With r2SCAN meta-GGA, we obtain for a (0001) slab of YAl$_{2}$Ge$_{2}$ [P-3m1] (Al-terminated, with Ge beneath) a shift of the outer Al atoms toward the vacuum, relative to the slab midplane of -0.11 Å.
Calculations on a (0001) slab of Y$_{4}$GeN$_{3}$ [P6$_{3}$/mmc] (Y-terminated, with N beneath and, on the other side, Ge-terminated, with Y beneath) with r2SCAN meta-GGA yield an avg. surface energy γ$_{s}$ of 2.32 J m⁻² and a directionally averaged mean tensile surface stress f of 2.2 N/m.
With r2SCAN+U, we obtain for the (001) surface of SrFe2(P2O7)2 [P-1] (ending in half a plane of SrFe over O, from the bulk band edges) an electron affinity χ of 3.62 eV.
With r2SCAN meta-GGA, we obtain for a (11-20) slab of Gd$_{2}$Tl [P6$_{3}$/mmc] (Gd$_{2}$Tl-terminated, with Gd$_{2}$Tl beneath) a directionally averaged tensile surface stress of 1.3 N/m.
Calculations on Cl on S's site in SrS2 [I4/mcm] with r2SCAN with HSE06 band edges (remark: further charges may be stable) yield a no. of unpaired e⁻ (charge +1) of 0.00, a no. of unpaired e⁻ (charge 0) of 1 and a no. of unpaired e⁻ (charge -1) of 0.00.
Calculations on a (0001) slab of Bi$_{2}$NiGaO$_{6}$ [R3] (Bi-terminated, with 3 O beneath, from the bulk band edges) with HSE06 hybrid DFT yield an electron affinity χ of 3.78 eV.
Calculations on a disordered solid solution of V$_{0.25}$Nb$_{0.75}$Pt$_{2}$ [Immm] with r2SCAN meta-GGA yield an E$_{f}$ of -0.72 eV/atom.
With r2SCAN+rVV10 with HSE06 band edges, we obtain for a Rb monovacancy (VRb) in Rb$_{2}$(OH)Br [P2$_{1}$/m] (Wyckoff 2e, fractional coordinates (0.21, 0.25, 0.38), defect formation energy minimized over allowed chemical potentials) (remark: further charges may be stable) an E$_{form}$ at the VBM (q = 0) of 1.67 eV and an E$_{form}$ at the VBM (q = -1) of 3.62 eV.
Calculations on a La-on-Cu antisite (LaCu) in La$_{3}$CuSiSe$_{7}$ [P6$_{3}$] (at the chemical potential limit most favorable to the defect) with r2SCAN+rVV10 with HSE06 band edges (remark: further charges may be stable) yield an E$_{form}$ at the VBM (q = +2) of -0.05 eV.
Calculations on a Ba monovacancy (VBa) in Ba$_{2}$Ge [Pnma] (multiplicity 4, Wyckoff letter c, fractional position 0.02, 0.25, 0.17) with HSE06 hybrid DFT yield a charge-state transition level (0/1−) referenced to the VBM of 0.00 eV, a charge-state transition level (0/1−) under the CBM of 0.31 eV, a charge-state transition level (1−/2−) referenced to the VBM of 0.02 eV and a charge-state transition level (1−/2−) under the CBM of 0.29 eV.
Calculations on a (11-20) slab of KZnAs [P6$_{3}$/mmc] (KZnAs-terminated, with KZnAs beneath, from the bulk band edges) with r2SCAN+rVV10 yield an electron affinity χ of 2.90 eV.
Calculations on a (10-1) slab of CoInTiS$_{3}$ [P2$_{1}$/m] (In-terminated, with S beneath, from the bulk band edges) with r2SCAN meta-GGA yield an IP of 4.58 eV.